compound; case; theory; remark; result
clean (1̄11)-oriented slab of monoclinic ZrO₂; ligand transfer O* + Hacac → O-H* + acac*, which hands acac to a top Zr atom (originally bonded to 6 O), surface unit cell of 1.33 nm²; r²SCAN+rVV10; -; "r(O–Zr) for the newly formed bond, product 2.19 Å; r(H–O) for the newly formed bond, product 0.96 Å"
In-Ga-Zn oxide (amorphous, 2:1:1 metal atomic ratio); "O atom (bonded to 1 In, 1 Ga and 2 Zn; 3.07 Å from the defect) at interstitial H (charge -1; as H on metal; nearest metals Zn at 1.6 Å, Zn at 1.7 Å, In at 2.6 Å, Ga at 2.9 Å and Zn at 3.2 Å)"; HSE06 on r²SCAN geometries; "such values missed their lab check; a learned potential made the glass; usually not the lowest form at this charge; includes a lasting rearrangement of the glass"; C_Q(¹⁷O) 2.72 MHz